First-principles data

Q: What does r2SCAN with spin–orbit coupling give for electrons in Br4NbOTl [C2] (remark: The undoped crystal's own electrons and holes change the coefficient by 10 μV/K or more up to 10¹⁸ per cm³ at 900 K, and the second set's often at heavier doping and lower temperature too. Those values hang on the gap, and on giving electrons and holes the same relaxation time. r2SCAN usually makes a gap too narrow. HSE06 gives these bands a gap of 1.71 eV)?
A: The highest power factor over relaxation time (300 K) is 9.9 ×10¹⁰ W/(m K² s), the highest power factor over relaxation time (600 K) is 16 ×10¹⁰ W/(m K² s) and the highest power factor over relaxation time (900 K) is 20 ×10¹⁰ W/(m K² s).